HSE06 gives BaZnSe2 in Pnma an electronic part of the relative permittivity (εel) of 5.24, a refraction index of 2.29, a double refraction of 0.071, a sub-gap reflectivity R of 0.154 and an electronic part of the polarisability (αel) of 16.2 Å³ per formula unit. r2SCAN+U predicts that monoclinic FeSnP2O8 in P21/m, No. 11 (calculated at 300 K) has a 3rd-order/2nd-order force ratio in percent for thermal displacements with classical statistics of 13, a four-phonon share of heat-carrying phonon scattering in per cent of 8 and a coherence contribution to lattice thermal conductivity in percent of 4.